DFT results

1. Ca3ZnO4 (Pmn21): r2SCAN ε(0) 9.8
2. Ba3Sn2O7 (#65): r²SCAN and r²SCAN+rVV10 ε(0) 20.5
3. TaVO4 (#12): r²SCAN+U and HSE06 ε(0) 14.3
4. Ba2(PO4)I (#14): r2SCAN ε(0) 7.9
5. La2CuFeO6 (#12): r²SCAN+U and HSE06 ε(0) 30.3
6. YRhO3 (#62): r2SCAN ε(0) 17.3
7. BaIr4S8 (#12): r2SCAN ε(0) 18.1
8. PbZnP2O7 (#14): r2SCAN ε(0) 12.9
9. Ba2Hf3Se8 (#12): r²SCAN and r²SCAN+rVV10 ε(0) 19.3
10. InAlSeS2 (Cmc21): r²SCAN and r²SCAN+rVV10 ε(0) 10.4
11. GaMoO4 (#109): r²SCAN+U and HSE06 ε(0) 27.0
12. ordered Rb0.5Na3.5CoO3 (#12): r²SCAN and HSE06 ε(0) 9.6